Calculated properties

crystal	symmetry	system	theory	work function [eV]
(110)-oriented Sc3Hf2Si4 surface	No. 92	outermost layer Sc5Si4, subsurface 2 Si	DFT (r2SCAN)	4.17
(101)-oriented Er5Au2Bi surface	No. 140	outermost layer Au, subsurface Er	DFT (r2SCAN)	3.48
Y3Co2Ge4	C2/m	(100) surface, ending in half a plane of Y over Ge	DFT (r2SCAN)	2.97
(10-1)-oriented TaNb2C3 surface	No. 12	outermost layer TaNb2C3, subsurface TaNb2C3	DFT (r2SCAN)	3.61
(001)-oriented Sr11Mg2Si10 surface	No. 12	outermost layer Mg, subsurface Si	DFT (r2SCAN)	3.23
(011)-oriented BaAg2VS4 surface	No. 23	outermost layer a half layer of Ba, subsurface S	DFT (r2SCAN)	3.34
(0001)-oriented Ti2InC MAX phase surface	-	outermost layer In, subsurface Ti	DFT (r2SCAN)	4.14
(101)-oriented Fe5Al2Si surface	No. 139	outermost layer a half layer of Fe, subsurface Fe and Al	DFT (r2SCAN)	4.21
EuPt4In	F-43m	(100) surface, ending in Eu over 2 Pt	DFT (r2SCAN)	2.56
SmBCO (Ba2SmCu3O7)	-	(001) surface plane, outermost layer Ba, subsurface O	DFT (r2SCAN)	1.98
(001)-oriented Dy2MgGe2 surface	No. 127	outermost layer MgGe2, subsurface 2 Dy	DFT (r2SCAN)	4.27
(111)-oriented Fe3Si surface	No. 225	outermost layer Fe, subsurface Fe and Si	DFT (r2SCAN)	4.27
(101)-oriented HfTi2Pd4Sb4 surface	No. 121	outermost layer a half layer of Sb, subsurface Pd	DFT (r2SCAN)	4.40
(001)-oriented LaPtGa2Al surface	No. 44	outermost layer a half layer of La, subsurface Pt	DFT (r2SCAN)	2.12
pilsenite (Bi4Te3)	R-3m	(10-14) surface, ending in Te over Bi	r²SCAN+rVV10	4.49
(110)-oriented Cr3Pt surface	No. 223	outermost layer Cr, subsurface Cr and Pt	DFT (r2SCAN)	4.05